Simulation summary

LaCoAl4Ge2 [R-3m] by optPBE-vdW => ΔHf -0.49 eV per atom
Ga4NP2As [P-4m2] by vdW-DF3-opt1 (remark: doubtful: it includes the strain energy of another functional's geometry) => ΔHf -0.29 eV per atom
YScCTe [P63mc] by r2SCAN => ΔHf -1.08 eV per atom
Al5P2As3 [C2] by r²SCAN+D3(BJ)-ATM (remark: doubtful: it includes the strain energy of another functional's geometry) => ΔHf -0.66 eV per atom
Ca2Sn3As [Cm] by PBEsol => ΔHf -0.56 eV per atom
MgCd2S2Se [I-4m2] by r2SCAN => ΔHf -1.06 eV per atom
SrPtMg2Si [I4mm] by PET-OMAD-S (machine-learned potential) => ΔHf -0.57 eV per atom
InAlGa2AsSb3 [Pm] by PBEsol => ΔHf -0.12 eV per atom
Au2Cu [I4/mcm] by HSE06 (remark: doubtful: it includes the strain energy of another functional's geometry) => ΔHf 0.04 eV per atom
ZrCuSi [P-6m2] by rev-vdW-DF2 => ΔHf -0.62 eV per atom
Rb2AgInBr4 [P2/m] by LDA (remark: doubtful: it includes the strain energy of another functional's geometry) => ΔHf -1.23 eV per atom
Sr2Mg4Bi3Sb [Amm2] by PBEsol => ΔHf -0.57 eV per atom
PdGaAl [F-43m] by r²SCAN+rVV10 => ΔHf -0.54 eV per atom
Ni6SiGa [P4/mmm] by PBEsol => ΔHf -0.42 eV per atom
Zn2PbO4 [Fd-3m] by HSE06 => ΔHf -1.14 eV per atom
NaLiMgSe2 [I-4m2] by TM => ΔHf -1.16 eV per atom